{"compound": "Cu on Ta's site in amorphous Ta50N32O18", "system": "mean over sites", "method": "RPBE on r2SCAN geometries", "remark": "not checked against measurements; a learned potential made the glass; sites were chosen for an easy hop of the host's atom", "E_bind to an adjacent Ta vacancy (> 0 for attraction) [eV]": -0.33}